Simulation summary

- the aqueous cleavage of the Ti-O bond of TiF3-OSi(OH)3 (a cluster model of a silicate of Ti) by HF with H3O⁺, 3 further explicit waters, etchant at 1 mol/L, its parts already together, a path on which the metal first binds the new group: ωB97M-V/SMD//B3LYP-D4 (remark: this method missed its lab check; the metal has fewer neighbors than in many solids, so may react far more easily than its film; the metal may hold too few waters; ωB97M-V's barriers on metals are below measured ones; forms with a further bridge, which can be much lower, were left out) gas-phase electronic contribution to the activation free energy at 25 °C 29.7 kJ/mol, implicit solvation contribution to the free energy barrier at 25 °C 2.2 kJ/mol, ΔZPVE term in ΔG‡ (25 °C) 0.6 kJ/mol, finite-temperature enthalpy correction to the Gibbs free energy barrier (without ZPVE) at 25 °C -3.3 kJ/mol, −TΔS‡ at 25 °C 6.7 kJ/mol
- wet-etch reaction in which aqueous OH⁻ breaks the Si-Si bond of silicon modeled as a SiH2(SiH3)-SiH3 cluster, 1 explicit waters beyond the reactants, c(etchant) = 1 mol/L, associative: ωB97M-V/SMD//B3LYP-D4 (remark: this method missed its lab check; the vibrations don't confirm a saddle; with so few waters the barrier may be far off) gas-phase electronic contribution to the activation free energy at 25 °C -121.9 kJ/mol, implicit solvation contribution to the free energy barrier at 25 °C 104.7 kJ/mol, ΔZPVE term in ΔG‡ (25 °C) 8.1 kJ/mol, finite-temperature enthalpy correction to the Gibbs free energy barrier (without ZPVE) at 25 °C -0.6 kJ/mol, −TΔS‡ at 25 °C 42.3 kJ/mol
- reaction in which H2O2 in water oxidizes the cadmium–sulfur bond of the CdS model cluster Cd(OH)(H2O)2-SH, with 3 extra water molecules treated explicitly, 1 mol L⁻¹ etchant, oxidation via a multistep mechanism: ωB97M-V/SMD//B3LYP-D4 (remark: this method missed its lab check; probably too high, as this functional overestimates saddles with a long O-O bond; the metal has fewer neighbors than in many solids, so may react far more easily than its film; the metal may hold too few waters; ωB97M-V's barriers on metals are below measured ones) gas-phase electronic contribution to the activation free energy at 25 °C 139.1 kJ/mol, implicit solvation contribution to the free energy barrier at 25 °C -9.2 kJ/mol, ΔZPVE term in ΔG‡ (25 °C) -8.2 kJ/mol, finite-temperature enthalpy correction to the Gibbs free energy barrier (without ZPVE) at 25 °C -0.6 kJ/mol, −TΔS‡ at 25 °C 2.6 kJ/mol
- cleavage of the Si–O bond by aqueous F⁻ in the Si(OH)2F-OSiH3 cluster model of SiO2, 6 additional explicit water molecules, 1 M etchant, associative mechanism: ωB97M-V/SMD//B3LYP-D4 (remark: this method missed its lab check) gas-phase electronic contribution to the activation free energy at 25 °C 33.2 kJ/mol, implicit solvation contribution to the free energy barrier at 25 °C 27.4 kJ/mol, ΔZPVE term in ΔG‡ (25 °C) -2.3 kJ/mol, finite-temperature enthalpy correction to the Gibbs free energy barrier (without ZPVE) at 25 °C -4.6 kJ/mol, −TΔS‡ at 25 °C 9.1 kJ/mol
- aqueous cleavage of the Ge-Ge bond of GeH2-Ge on an edge of a ten-atom cage cut from germanium and capped with H, as on a (100) face (a cluster model of germanium) by F⁻, extra explicit H2O: 3, etchant: 1 mol/L, pathway: direct, no adduct: ωB97M-V/SMD//B3LYP-D4 (remark: this method missed its lab check; ωB97M-V's barriers for Ge and SiGe are far above those from measured etch rates) gas-phase electronic contribution to the activation free energy at 25 °C 4.9 kJ/mol, implicit solvation contribution to the free energy barrier at 25 °C 93.4 kJ/mol, ΔZPVE term in ΔG‡ (25 °C) -4.1 kJ/mol, finite-temperature enthalpy correction to the Gibbs free energy barrier (without ZPVE) at 25 °C -1.5 kJ/mol, −TΔS‡ at 25 °C 62.2 kJ/mol
- hydrolytic cleavage of the germanium–silicon bond of the SiGe model compound GeH(OH)2-SiH3 facilitated by aqueous H3PO4, extra explicit H2O: 3, etchant: 1 mol/L, pathway: direct, no adduct: ωB97M-V/SMD//B3LYP-D4 (remark: this method missed its lab check; ωB97M-V's barriers for Ge and SiGe are far above those from measured etch rates) gas-phase electronic contribution to the activation free energy at 25 °C 64.2 kJ/mol, implicit solvation contribution to the free energy barrier at 25 °C 52.7 kJ/mol, ΔZPVE term in ΔG‡ (25 °C) -9.9 kJ/mol, finite-temperature enthalpy correction to the Gibbs free energy barrier (without ZPVE) at 25 °C -4.7 kJ/mol, −TΔS‡ at 25 °C 63.3 kJ/mol
- aqueous oxidation of the Si-Sb bond of SiH2(OH)-SbH2 (a cluster model of antimony-doped silicon) by peracetic acid with HF, concerted oxidation pathway, 3 extra explicit waters, 1 mol L⁻¹ pre-associated etchant: ωB97M-V/SMD//B3LYP-D4 (remark: this method missed its lab check) gas-phase electronic contribution to the activation free energy at 25 °C 16.6 kJ/mol, implicit solvation contribution to the free energy barrier at 25 °C 5.9 kJ/mol, ΔZPVE term in ΔG‡ (25 °C) -1.5 kJ/mol, finite-temperature enthalpy correction to the Gibbs free energy barrier (without ZPVE) at 25 °C -3.1 kJ/mol, −TΔS‡ at 25 °C 58.6 kJ/mol
- aqueous-phase Si–F hydrolysis of Si(OH)3-F by H2O, extra explicit H2O: 2, medium: pure water, mechanism: associative: ωB97M-V/SMD//B3LYP-D4 (remark: this method missed its lab check) gas-phase electronic contribution to the activation free energy at 25 °C 13.0 kJ/mol, implicit solvation contribution to the free energy barrier at 25 °C 3.5 kJ/mol, ΔZPVE term in ΔG‡ (25 °C) 12.0 kJ/mol, finite-temperature enthalpy correction to the Gibbs free energy barrier (without ZPVE) at 25 °C -8.1 kJ/mol, −TΔS‡ at 25 °C 57.6 kJ/mol
- the aqueous cleavage of the Si-N bond of Si(SiH3)3-NHSiH3 (a cluster model of silicon-rich nitride) by H3PO4, 3 further explicit waters, etchant at 1 mol/L, direct path with no adduct: ωB97M-V/SMD//B3LYP-D4 (remark: this method missed its lab check; rough, as its top isn't a saddle; ωB97M-V's Si-N barriers are far below those from measured etch rates) gas-phase electronic contribution to the activation free energy at 25 °C 51.0 kJ/mol, implicit solvation contribution to the free energy barrier at 25 °C -69.1 kJ/mol, ΔZPVE term in ΔG‡ (25 °C) 15.1 kJ/mol, finite-temperature enthalpy correction to the Gibbs free energy barrier (without ZPVE) at 25 °C -1.5 kJ/mol, −TΔS‡ at 25 °C 61.1 kJ/mol
- HF2⁻ attack on the Si-Si bond of SiF3-SiH2CH3 in aqueous solution (carbon-doped silicon cluster model), 3 additional explicit water molecules, 1 M etchant, associative mechanism: ωB97M-V/SMD//B3LYP-D4 (remark: this method missed its lab check) gas-phase electronic contribution to the activation free energy at 25 °C 125.0 kJ/mol, implicit solvation contribution to the free energy barrier at 25 °C -43.7 kJ/mol, ΔZPVE term in ΔG‡ (25 °C) -4.0 kJ/mol, finite-temperature enthalpy correction to the Gibbs free energy barrier (without ZPVE) at 25 °C -5.2 kJ/mol, −TΔS‡ at 25 °C 14.4 kJ/mol
- the aqueous cleavage of the Si-Si bond of Si(OSiH3)(SiH3)2-SiH3 (a cluster model of silicon under its native oxide) by OH⁻, 3 further explicit waters, etchant at 1 mol/L, associative path: ωB97M-V/SMD//B3LYP-D4 (remark: this method missed its lab check) gas-phase electronic contribution to the activation free energy at 25 °C -90.2 kJ/mol, implicit solvation contribution to the free energy barrier at 25 °C 56.7 kJ/mol, ΔZPVE term in ΔG‡ (25 °C) 5.2 kJ/mol, finite-temperature enthalpy correction to the Gibbs free energy barrier (without ZPVE) at 25 °C -3.5 kJ/mol, −TΔS‡ at 25 °C 62.3 kJ/mol
- the aqueous cleavage of the Si-N bond of Si(NH2)2(OH)-NHSiH3 (a cluster model of silicon nitride) by water, 1 further explicit water, in pure water, associative path: ωB97M-V/SMD//B3LYP-D4 (remark: this method missed its lab check; ωB97M-V's Si-N barriers are far below those from measured etch rates) gas-phase electronic contribution to the activation free energy at 25 °C 78.1 kJ/mol, implicit solvation contribution to the free energy barrier at 25 °C -56.7 kJ/mol, ΔZPVE term in ΔG‡ (25 °C) 9.3 kJ/mol, finite-temperature enthalpy correction to the Gibbs free energy barrier (without ZPVE) at 25 °C -6.9 kJ/mol, −TΔS‡ at 25 °C 50.3 kJ/mol
- Si-O acid hydrolysis of Si(OH)3-OH by H3O⁺(aq), no added explicit water, 1 mol L⁻¹ etchant, associative reaction path: ωB97M-V/SMD//B3LYP-D4 (remark: this method missed its lab check; with so few waters the barrier may be far off) gas-phase electronic contribution to the activation free energy at 25 °C 8.5 kJ/mol, implicit solvation contribution to the free energy barrier at 25 °C 40.6 kJ/mol, ΔZPVE term in ΔG‡ (25 °C) -3.2 kJ/mol, finite-temperature enthalpy correction to the Gibbs free energy barrier (without ZPVE) at 25 °C 0.8 kJ/mol, −TΔS‡ at 25 °C -0.6 kJ/mol
- aqueous-phase hydrolysis of the Sn-O linkage by water in the Sn(OH)F2-OSn(OH)3 cluster representing SnO2, pure-water hydrolysis, 3 explicit water molecules added: ωB97M-V/SMD//B3LYP-D4 (remark: this method missed its lab check; the metal has fewer neighbors than in many solids, so may react far more easily than its film; the metal may hold too few waters; ωB97M-V's barriers on metals are below measured ones; forms with a further bridge, which can be much lower, were left out) gas-phase electronic contribution to the activation free energy at 25 °C 71.5 kJ/mol, implicit solvation contribution to the free energy barrier at 25 °C -18.7 kJ/mol, ΔZPVE term in ΔG‡ (25 °C) -1.4 kJ/mol, finite-temperature enthalpy correction to the Gibbs free energy barrier (without ZPVE) at 25 °C -0.6 kJ/mol, −TΔS‡ at 25 °C 0.6 kJ/mol
- the aqueous oxidation of the Si-H bond of SiH(SiH3)2-H (a cluster model of silicon) by H2O2, 2 further explicit waters, etchant at 1 mol/L, multistep oxidation: ωB97M-V/SMD//B3LYP-D4 (remark: this method missed its lab check) gas-phase electronic contribution to the activation free energy at 25 °C 134.6 kJ/mol, implicit solvation contribution to the free energy barrier at 25 °C -30.3 kJ/mol, ΔZPVE term in ΔG‡ (25 °C) -5.5 kJ/mol, finite-temperature enthalpy correction to the Gibbs free energy barrier (without ZPVE) at 25 °C 3.3 kJ/mol, −TΔS‡ at 25 °C 40.2 kJ/mol
- aqueous cleavage of the Si-Si bond of SiH(OSiH3)(SiH3)-SiH3 (a cluster model of silicon's native oxide) by HF2⁻ with NH4⁺, explicit solvation by 3 extra waters, 1 molar etchant in preassociated form, associative channel: ωB97M-V/SMD//B3LYP-D4 (remark: this method missed its lab check; B3LYP-D4 and ωB97M-V disagree, so the saddle may be misplaced) gas-phase electronic contribution to the activation free energy at 25 °C 81.1 kJ/mol, implicit solvation contribution to the free energy barrier at 25 °C -60.4 kJ/mol, ΔZPVE term in ΔG‡ (25 °C) 5.6 kJ/mol, finite-temperature enthalpy correction to the Gibbs free energy barrier (without ZPVE) at 25 °C 0.4 kJ/mol, −TΔS‡ at 25 °C 53.3 kJ/mol
- aqueous cleavage of the Si-Si bond of SiH-Si at a corner of a ten-atom cage cut from silicon and capped with H, as on a (111) face (a cluster model of silicon) by HF with H3O⁺, 1 M pre-complexed etchant, +3 explicit H2O, direct reaction, no adduct formed: ωB97M-V/SMD//B3LYP-D4 (remark: this method missed its lab check) gas-phase electronic contribution to the activation free energy at 25 °C 172.6 kJ/mol, implicit solvation contribution to the free energy barrier at 25 °C -76.0 kJ/mol, ΔZPVE term in ΔG‡ (25 °C) 4.4 kJ/mol, finite-temperature enthalpy correction to the Gibbs free energy barrier (without ZPVE) at 25 °C 2.0 kJ/mol, −TΔS‡ at 25 °C 50.7 kJ/mol
- aqueous cleavage of the Si-P bond of SiH2(OH)-PH2 (a cluster model of phosphorus-doped silicon) by acid hydrolysis with H3O⁺, extra explicit H2O: 3, etchant: 1 mol/L, pathway: direct, no adduct: ωB97M-V/SMD//B3LYP-D4 (remark: this method missed its lab check; probably too high, as the hydronium must stay beside the bond) gas-phase electronic contribution to the activation free energy at 25 °C 3.4 kJ/mol, implicit solvation contribution to the free energy barrier at 25 °C 23.9 kJ/mol, ΔZPVE term in ΔG‡ (25 °C) 0.4 kJ/mol, finite-temperature enthalpy correction to the Gibbs free energy barrier (without ZPVE) at 25 °C -3.0 kJ/mol, −TΔS‡ at 25 °C 55.9 kJ/mol
- Ge–Ge bond rupture on OH⁻ attack in aqueous medium (germanium represented by the cluster GeH2(GeH3)–GeH3), extra explicit H2O: 4, etchant: 1 mol/L, pathway: direct, no adduct: ωB97M-V/SMD//B3LYP-D4 (remark: this method missed its lab check; ωB97M-V's barriers for Ge and SiGe are far above those from measured etch rates) gas-phase electronic contribution to the activation free energy at 25 °C 18.6 kJ/mol, implicit solvation contribution to the free energy barrier at 25 °C 49.1 kJ/mol, ΔZPVE term in ΔG‡ (25 °C) -7.2 kJ/mol, finite-temperature enthalpy correction to the Gibbs free energy barrier (without ZPVE) at 25 °C 1.9 kJ/mol, −TΔS‡ at 25 °C 47.0 kJ/mol
- aqueous cleavage of the Si-O bond of Si(NH2)(OH)2-OSiH3 (a cluster model of silicon oxynitride) by HO2⁻ (keeping its O-O bond), 3 additional explicit water molecules, 1 M etchant, associative mechanism: ωB97M-V/SMD//B3LYP-D4 (remark: this method missed its lab check) gas-phase electronic contribution to the activation free energy at 25 °C 74.0 kJ/mol, implicit solvation contribution to the free energy barrier at 25 °C -26.6 kJ/mol, ΔZPVE term in ΔG‡ (25 °C) -6.1 kJ/mol, finite-temperature enthalpy correction to the Gibbs free energy barrier (without ZPVE) at 25 °C -2.8 kJ/mol, −TΔS‡ at 25 °C 6.3 kJ/mol
- aqueous cleavage of the Ti-N bond of Ti(NH2)3-NHTi(NH2)3 (a cluster model of a nitrogen-rich nitride of Ti) by OH⁻, hydrolysis in 1 M etchant with 3 extra explicit solvent waters: ωB97M-V/SMD//B3LYP-D4 (remark: this method missed its lab check; the metal has fewer neighbors than in many solids, so may react far more easily than its film; the metal may hold too few waters; ωB97M-V's barriers on metals are below measured ones; forms with a further bridge, which can be much lower, were left out) gas-phase electronic contribution to the activation free energy at 25 °C -44.6 kJ/mol, implicit solvation contribution to the free energy barrier at 25 °C 74.7 kJ/mol, ΔZPVE term in ΔG‡ (25 °C) -2.0 kJ/mol, finite-temperature enthalpy correction to the Gibbs free energy barrier (without ZPVE) at 25 °C -3.2 kJ/mol
- acetic acid-assisted hydrolysis of the Si-N bond of Si(OH)3-N(SiH3)2 (a cluster model of silicon nitride) in aqueous solution, 3 additional explicit water molecules, 1 M etchant, associative mechanism: ωB97M-V/SMD//B3LYP-D4 (remark: this method missed its lab check; ωB97M-V's Si-N barriers are far below those from measured etch rates) gas-phase electronic contribution to the activation free energy at 25 °C -9.4 kJ/mol, implicit solvation contribution to the free energy barrier at 25 °C 14.2 kJ/mol, ΔZPVE term in ΔG‡ (25 °C) 11.2 kJ/mol, finite-temperature enthalpy correction to the Gibbs free energy barrier (without ZPVE) at 25 °C -3.6 kJ/mol, −TΔS‡ at 25 °C 64.5 kJ/mol
- reaction in which Br2 in water oxidizes the silicon–germanium bond of the SiGe model cluster SiH2(GeH3)-GeH3, one-step oxidation, [etchant] = 1 M, 3 extra explicit H2O: ωB97M-V/SMD//B3LYP-D4 (remark: this method missed its lab check; ωB97M-V's barriers for Ge and SiGe are far above those from measured etch rates) gas-phase electronic contribution to the activation free energy at 25 °C 64.9 kJ/mol, implicit solvation contribution to the free energy barrier at 25 °C -11.4 kJ/mol, ΔZPVE term in ΔG‡ (25 °C) 2.4 kJ/mol, finite-temperature enthalpy correction to the Gibbs free energy barrier (without ZPVE) at 25 °C 3.7 kJ/mol, −TΔS‡ at 25 °C 46.0 kJ/mol
- the aqueous cleavage of the Ti-O bond of TiF3-OSi(OH)3 (a cluster model of a silicate of Ti) by H2O2 (keeping its O-O bond), 3 further explicit waters, etchant at 1 mol/L, a path on which the metal first binds the new group: ωB97M-V/SMD//B3LYP-D4 (remark: this method missed its lab check; the metal has fewer neighbors than in many solids, so may react far more easily than its film; the metal may hold too few waters; ωB97M-V's barriers on metals are below measured ones; forms with a further bridge, which can be much lower, were left out) gas-phase electronic contribution to the activation free energy at 25 °C 81.6 kJ/mol, implicit solvation contribution to the free energy barrier at 25 °C -45.9 kJ/mol, ΔZPVE term in ΔG‡ (25 °C) -2.3 kJ/mol, finite-temperature enthalpy correction to the Gibbs free energy barrier (without ZPVE) at 25 °C -1.3 kJ/mol, −TΔS‡ at 25 °C 1.8 kJ/mol
- the aqueous cleavage of the Si-O bond of Si(SiH3)3-OH (a cluster model of silicon) by F⁻, 3 further explicit waters, etchant at 1 mol/L, associative path: ωB97M-V/SMD//B3LYP-D4 (remark: this method missed its lab check; rough, as its top isn't a saddle) gas-phase electronic contribution to the activation free energy at 25 °C -52.5 kJ/mol, implicit solvation contribution to the free energy barrier at 25 °C 68.4 kJ/mol, ΔZPVE term in ΔG‡ (25 °C) 8.5 kJ/mol, finite-temperature enthalpy correction to the Gibbs free energy barrier (without ZPVE) at 25 °C -3.1 kJ/mol
- Si-H bond cleavage in SiH(CH3)2-H, a cluster model of H-rich SiC or SiCO, by aqueous OH⁻, 3 additional explicit water molecules, 1 M etchant, associative mechanism: ωB97M-V/SMD//B3LYP-D4 (remark: this method missed its lab check) gas-phase electronic contribution to the activation free energy at 25 °C -10.0 kJ/mol, implicit solvation contribution to the free energy barrier at 25 °C 29.3 kJ/mol, ΔZPVE term in ΔG‡ (25 °C) 5.1 kJ/mol, finite-temperature enthalpy correction to the Gibbs free energy barrier (without ZPVE) at 25 °C -2.2 kJ/mol, −TΔS‡ at 25 °C 53.4 kJ/mol
- the aqueous cleavage of the Si-H bond of SiH(SiH3)2-H (a cluster model of silicon) by HF, no further explicit waters, etchant at 1 mol/L, direct path with no adduct: ωB97M-V/SMD//B3LYP-D4 (remark: this method missed its lab check) gas-phase electronic contribution to the activation free energy at 25 °C 142.2 kJ/mol, implicit solvation contribution to the free energy barrier at 25 °C -3.9 kJ/mol, ΔZPVE term in ΔG‡ (25 °C) 1.5 kJ/mol, finite-temperature enthalpy correction to the Gibbs free energy barrier (without ZPVE) at 25 °C -2.2 kJ/mol, −TΔS‡ at 25 °C 31.7 kJ/mol
- aqueous cleavage of the Ge-Ge bond of Ge(OH)3-GeH3 (a cluster model of germanium) by acid hydrolysis with H3O⁺, 3 additional explicit water molecules, 1 M etchant, associative mechanism: ωB97M-V/SMD//B3LYP-D4 (remark: this method missed its lab check; probably too high, as the hydronium must stay beside the bond; ωB97M-V's barriers for Ge and SiGe are far above those from measured etch rates) gas-phase electronic contribution to the activation free energy at 25 °C 220.9 kJ/mol, implicit solvation contribution to the free energy barrier at 25 °C -85.0 kJ/mol, ΔZPVE term in ΔG‡ (25 °C) 9.5 kJ/mol, finite-temperature enthalpy correction to the Gibbs free energy barrier (without ZPVE) at 25 °C -9.1 kJ/mol, −TΔS‡ at 25 °C 71.8 kJ/mol
- the aqueous cleavage of the Ge-O bond of Ge(OH)F2-OSiH3 (a cluster model of SiGe's oxide) by H3PO4, 3 further explicit waters, etchant at 1 mol/L, associative path: ωB97M-V/SMD//B3LYP-D4 (remark: this method missed its lab check) gas-phase electronic contribution to the activation free energy at 25 °C 4.1 kJ/mol, implicit solvation contribution to the free energy barrier at 25 °C 45.1 kJ/mol, ΔZPVE term in ΔG‡ (25 °C) -10.3 kJ/mol, finite-temperature enthalpy correction to the Gibbs free energy barrier (without ZPVE) at 25 °C 0.5 kJ/mol, −TΔS‡ at 25 °C -2.4 kJ/mol
- H3O⁺-assisted hydrolysis of Zn(OH)(H2O)2–TeH (a cluster mimicking ZnTe) at the Zn–Te bond in water, hydrolysis in 1 M etchant with 3 extra explicit solvent waters: ωB97M-V/SMD//B3LYP-D4 (remark: this method missed its lab check; the metal has fewer neighbors than in many solids, so may react far more easily than its film; the metal may hold too few waters; ωB97M-V's barriers on metals are below measured ones) gas-phase electronic contribution to the activation free energy at 25 °C 92.4 kJ/mol, implicit solvation contribution to the free energy barrier at 25 °C -46.2 kJ/mol, ΔZPVE term in ΔG‡ (25 °C) -4.3 kJ/mol, finite-temperature enthalpy correction to the Gibbs free energy barrier (without ZPVE) at 25 °C 1.4 kJ/mol, −TΔS‡ at 25 °C -2.9 kJ/mol
- Si-H bond oxidation by H2SO5 in water, with the Si(OSiH3)2(SiH3)-H cluster representing silicon's native oxide, 3 additional explicit water molecules, 1 M preassociated etchant, stepwise oxidation: ωB97M-V/SMD//B3LYP-D4 (remark: this method missed its lab check) gas-phase electronic contribution to the activation free energy at 25 °C 42.4 kJ/mol, implicit solvation contribution to the free energy barrier at 25 °C 20.3 kJ/mol, ΔZPVE term in ΔG‡ (25 °C) -2.4 kJ/mol, finite-temperature enthalpy correction to the Gibbs free energy barrier (without ZPVE) at 25 °C -2.6 kJ/mol, −TΔS‡ at 25 °C 62.4 kJ/mol
- Br2 oxidation of the Si-Si bond in SiH3-SiH3, a cluster model of silicon, in water, one-step oxidation, [etchant] = 1 M, 3 extra explicit H2O: ωB97M-V/SMD//B3LYP-D4 (remark: this method missed its lab check) gas-phase electronic contribution to the activation free energy at 25 °C 46.8 kJ/mol, implicit solvation contribution to the free energy barrier at 25 °C -0.4 kJ/mol, ΔZPVE term in ΔG‡ (25 °C) 1.2 kJ/mol, finite-temperature enthalpy correction to the Gibbs free energy barrier (without ZPVE) at 25 °C 2.3 kJ/mol, −TΔS‡ at 25 °C 41.0 kJ/mol